DFT results

Ba3SrCu4Sb4 (C2/m); HSE06 hybrid DFT; alloy formation enthalpy from the P63/mmc parent compounds BaCuSb and SrCuSb: 4.300 meV per atom
Cu4Sr3BaSb4 (#12); rev-vdW-DF2 (remark: doubtful: it includes the strain energy of another functional's geometry); alloy formation enthalpy from the P63/mmc parent compounds BaCuSb and SrCuSb: 5.144 meV per atom